First-principles data

γ-Ni31Si12; vdW-DF3-opt2; C33: 306 GPa; C44: 59.2 GPa; C66: 69.7 GPa
gamma'-MoC in P63/mmc; vdW-DF3-opt2; C33: 485 GPa; C44: 174 GPa; C66: 178 GPa
skutterudite iridium triarsenide; r2SCAN+D4; C33: 292 GPa; C44: 93.1 GPa; C66: 93.1 GPa
reedmergnerite (NaSi3BO8); BLYP; C33: 106 GPa; C44: 56.8 GPa; C66: 35.2 GPa
wulfenite (PbMoO4) in I41/a; HSE06+D3 (remark: D3 may have made this false); C33: 97.7 GPa; C44: 28.9 GPa; C66: 41.4 GPa; vs observed: C33 92 GPa (wulfenite, 298 K), C44 26.7 GPa (single crystal), C66 33.7 GPa (wulfenite, 298 K)
β-lithium gallate; BLYP; C33: 152 GPa; C44: 49.7 GPa; C66: 52.6 GPa
half-Heusler LaPdBi; vdW-DF2; C33: 92.0 GPa; C44: 21.6 GPa; C66: 21.6 GPa
cyanospinel potassium tetracyanozincate; revPBE+D3; C33: 22.7 GPa; C44: 2.8 GPa; C66: 2.8 GPa
cesium manganese bromide in P6_3/mmc, #194; r2SCANh; C33: 41.7 GPa; C44: 2.4 GPa; C66: 9.2 GPa; vs observed: C33 39.3 GPa (single crystal, 298 K, ultrasonic phase comparison), C44 2.9 GPa (single crystal, 298 K, ultrasonic phase comparison)
H-phase Ti2AlC; rVV10; C33: 274 GPa; C44: 111 GPa; C66: 118 GPa
YbAgGe in P-62m, #189; r2SCAN+D3; C33: 112 GPa; C44: 57.6 GPa; C66: 31.8 GPa; vs observed: C33 39.7 GPa (hexagonal, single crystal, 4.2 K, zero field, ultrasonic phase comparison), C44 34.4 GPa (ZrNiAl type, single crystal, 4.2 K, ultrasonic phase comparison), C66 25 GPa (single crystal, 4.2 K, zero magnetic field, ultrasonic phase comparison)
HfB2O5 in P21/c; rev-vdW-DF2; C33: 440 GPa; C44: 151 GPa; C66: 132 GPa
TiBe12 in I4/mmm; r2SCAN+D4; C33: 312 GPa; C44: 139 GPa; C66: 125 GPa
zinc-blende BP in F-43m; vdW-DF-cx; C33: 339 GPa; C44: 185 GPa; C66: 185 GPa; vs observed: C44 160 GPa (293 K)
zinc aluminate spinel; r2SCAN+D4; C33: 310 GPa; C44: 150 GPa; C66: 150 GPa; vs observed: C44 139 GPa (spinel, single crystal, 298 K, Brillouin scattering)
B2 thallium bromide; HSEsol; C33: 43.6 GPa; C44: 9.7 GPa; C66: 9.7 GPa; vs observed: C44 7.56 GPa (cubic, single crystal, 293 K)